Calculated properties

Q: What does DFT (r2SCAN) give for the (111) surface of LaNi2As2 (P4/nmm) (no spin)?
A: The surface energy γ is 1.1 J/m2.

Q: What does DFT (r2SCAN) give for the (001) surface of LaTiGe (P4/nmm)?
A: The surface energy γ is 0.5 J/m2.

Task: estimate the DFT (r2SCAN) result for the (11-20) surface of Er3CuAl3Sn2 (P-62m).
Answer: surface energy γ 1.1 J/m2

Task: estimate the DFT (PBEsol) result for the (130) Al1 Hf4 N2 surface (No. 63).
Answer: surface energy γ 1.9 J/m2

Task: estimate the DFT (r2SCAN) result for the (211) Cu1 Pd1 Sr1 surface (No. 74).
Answer: surface energy γ 0.8 J/m2

Task: estimate the r2SCAN+rVV10 result for the (031) Cu2 Sn1 Te3 surface (No. 44).
Answer: surface energy γ 0.4 J/m2

Q: What does DFT (r2SCAN) give for the (110) Cu1 Ta2 surface (No. 140)?
A: The surface energy γ is 2.8 J/m2.

Task: estimate the DFT (r2SCAN) result for the (103) Ru2 Si1 W1 surface (No. 123).
Answer: surface energy γ 2.6 J/m2